## Ga4NP2Sb (P3m1), +1% uniaxial strain along [1-100]
AM05 results
near-Fermi-level density of states (DOS, window half-width ≈ 0.2 eV): 0.114 states/eV per atom

## LiTlZrF6 (P312), +1.5% biaxial strain in the (0001) plane
r²SCAN results
calculated E_g: 5.94 eV